DFT results

| Formula | Theory | Remark | Result |
|---|---|---|---|
| amorphous Sb15Ge12Te42Se31 | r²SCAN+rVV10 | a learned potential made the glass | density 5.238 g/cm³; Young's modulus 19.1 GPa; mean coordination 2.49; mean bond length 2.650 Å; formation energy -0.0575 eV/atom |
| amorphous In49Sn34Si12Hf5 oxide | r²SCAN+rVV10 | a learned potential made the glass | density 6.308 g/cm³; Young's modulus 109 GPa; mean coordination of the cations 5.51; mean bond length 2.071 Å; formation energy -2.02 eV/atom |
| amorphous B₂₆Fe₆₄Ta₁₀ | r²SCAN | a learned potential made the glass | density 8.790 g/cm³; mean coordination 11.9; mean bond length 2.479 Å; formation energy -0.0111 eV/atom |
| amorphous Ge₁₅Se₇Te₇₈ | r²SCAN+rVV10 | a learned potential made the glass | density 5.459 g/cm³; Young's modulus 19.5 GPa; mean coordination 2.43; mean bond length 2.706 Å; formation energy 0.0617 eV/atom |
| amorphous B₁₀Fe₅₅Ni₃₅ | r²SCAN | a learned potential made the glass | density 7.936 g/cm³; mean coordination 12.2; mean bond length 2.495 Å; formation energy 0.0339 eV/atom |
| amorphous Si₀.₉Zr₀.₁OxNy (N/(N+O) = 0.9) | r²SCAN+rVV10 | a learned potential made the glass | density 3.304 g/cm³; Young's modulus 219 GPa; mean coordination of the cations 4.18; mean bond length 1.792 Å; formation energy -1.28 eV/atom |
| amorphous Ta₂O₅-TeO₂ (37.9 mol% Ta₂O₅, balance TeO₂) | r²SCAN+rVV10 | a learned potential made the glass | density 6.461 g/cm³; Young's modulus 65.0 GPa; mean coordination of the cations 4.90; mean bond length 1.957 Å; formation energy -2.22 eV/atom |
| amorphous Ge27Sb22Se42Te9 | r²SCAN+rVV10 | a learned potential made the glass | density 5.145 g/cm³; Young's modulus 26.1 GPa; mean coordination 2.83; mean bond length 2.588 Å; formation energy -0.101 eV/atom |
| amorphous In₂O₃/Al₂O₃-doped SnO₂ (9.9 mol% In₂O₃ and 7 mol% Al₂O₃) | r²SCAN+rVV10 | a learned potential made the glass | density 6.363 g/cm³; Young's modulus 126 GPa; mean coordination of the cations 5.72; mean bond length 2.060 Å; formation energy -1.89 eV/atom |
| amorphous HfO₂-BaO-ZrO₂-SiO₂ (15 mol% BaO, 15 mol% ZrO₂ and 8 mol% SiO₂, balance HfO₂) | r²SCAN+rVV10 | a learned potential made the glass | density 7.426 g/cm³; Young's modulus 112 GPa; mean coordination of the cations 6.29; mean bond length 2.216 Å; formation energy -3.61 eV/atom |
| amorphous Al₀.₅₄La₀.₄₆OxNy (N/(N+O) = 0.1) | r²SCAN+rVV10 | a learned potential made the glass | density 4.832 g/cm³; Young's modulus 94.8 GPa; mean coordination of the cations 5.32; mean bond length 2.210 Å; formation energy -3.25 eV/atom |
| amorphous Ge₃₂In₅Sb₁₂Se₅₁ | r²SCAN+rVV10 | a learned potential made the glass | density 5.015 g/cm³; Young's modulus 28.0 GPa; mean coordination 2.98; mean bond length 2.553 Å; formation energy -0.174 eV/atom |
| amorphous B₁₅Mo₂₂W₆₃ | r²SCAN | a learned potential made the glass | density 15.54 g/cm³; mean coordination 12.4; mean bond length 2.786 Å; formation energy 0.249 eV/atom |
| amorphous In₀.₈₈Si₀.₁₂O₁.₅₆ | r²SCAN+rVV10 | a learned potential made the glass | density 6.350 g/cm³; Young's modulus 96.4 GPa; mean coordination of the cations 5.40; mean bond length 2.107 Å; formation energy -1.94 eV/atom |
| amorphous Ge₁₈Sb₁₉Se₄₅Te₁₈ | r²SCAN+rVV10 | a learned potential made the glass | density 4.973 g/cm³; Young's modulus 18.5 GPa; mean coordination 2.59; mean bond length 2.570 Å; formation energy -0.133 eV/atom |
| amorphous Co72B28 | r²SCAN | a learned potential made the glass | density 8.157 g/cm³; mean coordination 12.1; mean bond length 2.365 Å; formation energy -0.00339 eV/atom |
| amorphous Si₀.₈₈Sr₀.₁₂OxNy (N/(N+O) = 0.26) | r²SCAN+rVV10 | a learned potential made the glass | density 2.804 g/cm³; Young's modulus 104 GPa; mean coordination of the cations 4.41; mean bond length 1.871 Å; formation energy -2.45 eV/atom |
| amorphous ZrO₂-La₂O₃-HfO₂ (16.6 mol% HfO₂ and 10.5 mol% La₂O₃, balance ZrO₂) | r²SCAN+rVV10 | a learned potential made the glass | density 6.183 g/cm³; Young's modulus 121 GPa; mean coordination of the cations 6.58; mean bond length 2.205 Å; formation energy -3.71 eV/atom |
| amorphous Cu₅₁Ti₃₆Zr₁₃ | r²SCAN | a learned potential made the glass | density 6.752 g/cm³; mean coordination 12.1; mean bond length 2.769 Å; formation energy 0.00105 eV/atom |
| amorphous HfO₂-Al₂O₃-ZrO₂-BaO (17.4 mol% ZrO₂, 8.7 mol% Al₂O₃ and 8.7 mol% BaO, balance HfO₂) | r²SCAN+rVV10 | a learned potential made the glass | density 7.521 g/cm³; Young's modulus 130 GPa; mean coordination of the cations 6.25; mean bond length 2.154 Å; formation energy -3.62 eV/atom |
| amorphous B₅Fe₆₇P₁₈Si₁₀ | r²SCAN | a learned potential made the glass | density 6.675 g/cm³; mean coordination 11.5; mean bond length 2.514 Å; formation energy -0.118 eV/atom |
| amorphous B₁₉Fe₇₃W₈ | r²SCAN | a learned potential made the glass | density 8.696 g/cm³; mean coordination 12.2; mean bond length 2.505 Å; formation energy 0.0876 eV/atom |
| amorphous As₂₄Sb₄₁Te₃₅ | r²SCAN+rVV10 | a learned potential made the glass | density 5.820 g/cm³; Young's modulus 26.5 GPa; mean coordination 2.80; mean bond length 2.793 Å; formation energy 0.0645 eV/atom |
| amorphous Ge₂₃In₁₅Sb₂₄Te₃₈ | r²SCAN+rVV10 | a learned potential made the glass | density 5.867 g/cm³; Young's modulus 32.8 GPa; mean coordination 3.22; mean bond length 2.808 Å; formation energy -0.0275 eV/atom |